| compound | symmetry | case | theory | remark | surface energy [J/m²] | expt. |
|---|---|---|---|---|---|---|
| fcc Au (111) surface | - | film 18.8 angstroms in thickness | DFT-PBEsol | - | 1.02 | Au (Fm-3m): mean surface energy 1.41 J/m² (at melting point, in vacuum, zero creep) |
| MnFeCo2 intermetallic | Immm | (010) facet, film 6.1 angstroms in thickness | DFT-PBEsol | doubtful: it includes the strain energy of another functional's geometry | 2.88 | - |
| GeSiO4 | Pmn21 | (100) surface, 4.2 Å film | PET-OMAD-S (machine-learned potential) | - | 2.31 | - |
| B1 AlN (110) surface | - | film 7.2 angstroms in thickness | DFT-PBE | - | 3.36 | - |